DFT results

Crystal  System  Functional  Remark  Result
ZrO2 in the tetragonal P42/nmc structure with Ga replacing 6.25% of the cations, charge-balanced by vacancies on 1.56% of the O sites  0% biaxial strain relative to the polar phase's (001) plane, lowest-energy orientation for this phase, one Zr30Ga2O63 SQS cell  r2SCAN+rVV10  this method missed its lab check  mean static relative permittivity at constant strain 42.8; static relative permittivity perpendicular to the film plane, strain held fixed, 4-fold axis lying in the plane 55.4; minimum principal static dielectric constant (clamped, constant strain) 18.6; median principal value of the static relative permittivity tensor, constant strain 54.1; largest principal low-frequency dielectric constant, clamped (fixed strain) 55.8
gas-phase reaction SnHBr3 → SnBr3 + H  -  a collision-limit estimate on r2SCAN-D4//PBE0-D3(BJ)  not checked against measurements  upper bound on log10(k∞/s⁻¹) at 200 °C -12.3; upper bound on log10(k∞/s⁻¹) at 300 °C -7.2; upper bound on log10(k∞/s⁻¹) at 400 °C -3.7
Si3N4(0001) (β phase, NH2: 6.0 nm⁻², NH: 6.0 nm⁻²)  Si atom (bonded to 3 Cl and Si) of intact adsorbed Si2Cl6, surface concentration Γ = 0.67 nm⁻²  HSE06 ΔSCF on r2SCAN+rVV10 geometries  not checked against measurements  Si 2p3/2 core-level shift (CLS) from the line of Si with bonds to 3 Cl and to Si in gas-phase Si2Cl6 -2.53 eV
amorphous SiO2 with 4.1 OH per nm²  (1-ethyl-1,4-cyclohexadiene)(ethylbenzene)ruthenium adsorbed on a full inhibitor layer of butylphosphonic acid (bound by BuPO3H2 + OH* → PC4H10O3* + H2O; 3.4 per nm²), 1.45 nm² cell  rev-vdW-DF2//r2SCAN+rVV10  not checked against measurements; one patch of a glass that a learned potential made; the slab has a lower form  adsorption energy for molecular (undissociated) adsorption, negative if favorable -0.87 eV
bare (110)-oriented molybdenum surface  adsorbed product of the step SiH3* → SiH2* + H* (earlier: SiH4 dissociates at its bond to H), surface concentration Γ = 0.89 nm⁻²  r2SCAN on r2SCAN+rVV10 geometries  the product may have lower forms  work function Φ of the adsorbate/substrate system 4.58 eV
am-InGaZnO4  Zn atom (bonded to 4 O; 3.59 Å from the defect) at interstitial H (charge -1; as H on metal; nearest metals Ga at 1.6 Å, Zn at 1.7 Å, In at 2.9 Å, Zn at 3.0 Å and Zn at 3.5 Å)  HSE06 on r2SCAN geometries  such values missed their lab check; a learned potential made the glass; usually not the lowest form at this charge; includes a lasting rearrangement of the glass  QCC C_Q for Zn-67 28.0 MHz
TiN (100), bare  reaction CHO2* → CHO* + O* at a full inhibitor layer of HCOOH (bound by HCOOH → CHO2* + ½ H2; 5.6 per nm²), A = 1.78 nm² per cell  RPBE//r2SCAN+rVV10  r2SCAN+rVV10 missed its lab check on layers' densities and losses; the products may lie far above their lowest places  heat of reaction at the DFT energy level (ΔE), to adsorbed products 2.31 eV
F-terminated amorphous Al2O3 (7.2 F nm⁻²)  reaction aniline → NHPh* + H* (by N-H scission), in-plane cell area 1.11 nm², pressure of the gas 10 Pa  transition-state theory on HSE06-D3(BJ)//r2SCAN+rVV10  r2SCAN+rVV10 missed its lab check on sticking probabilities; includes a rearrangement of the surface; one patch of a glass that a learned potential made; the slab has a lower form; with estimated vibrations  decadic logarithm of the rate coefficient in s⁻¹ for reaction out of the adsorbed state at 250 °C -5.0